Calculated properties

We ran r2SCAN+SOC on Li1 Ni1 O8 Rb5 Si2 (C2/c, No. 15) and found that its valence spin splitting is 0.00 meV, its valence spin splitting coefficient α is 0.00 eV Å, its conduction spin splitting is 0.00 meV and its conduction spin splitting coefficient α is 0.00 eV Å.
We ran r2SCAN meta-GGA on Ni3 Pt2 (Pm, No. 6) and found that its nearest neighbours (Ni–Ni) is 2.46 Å and its nearest neighbours (Ni–Pt) is 2.53 Å.
When Mo3Zn3N (Fd-3m) is calculated with r2SCAN meta-GGA, the states at the Fermi level is 0.54 per eV per atom.
When Sc5 Te8 (C2/m, No. 12) is calculated with r2SCAN+rVV10, the volume is 30 Å³/atom.
When Mn3 Pt4 Rh1 (Cmmm, No. 65) is calculated with r2SCAN meta-GGA, the states at Fermi level with spin-orbit coupling is 0.59 per eV per atom and the cohesive energy with spin-orbit coupling is 5.01 eV/atom.
When In5 Mo1 Zr6 (P2/m, No. 10) is calculated with r2SCAN meta-GGA, the nearest neighbours (Zr–Mo) is 2.96 Å, the nearest neighbours (Zr–In) is 3.00 Å and the nearest neighbours (In–In) is 3.04 Å.
When Mo1 Ni14 Ta1 (P4/mmm, No. 123) is calculated with r2SCAN meta-GGA, the net spin moment (with spin-orbit coupling) is 4.06 μB per formula unit.
We ran r2SCAN meta-GGA on Hf6MnCo5 (Cmmm) and found that its field gradient Vzz (Mn) is 0.53 ×10²¹ V/m², its field gradient's asymmetry (Mn) is 0.55, its quadrupole coupling size (Mn) is 4.26 MHz and its highest NQR line (Mn) is 1.21 MHz.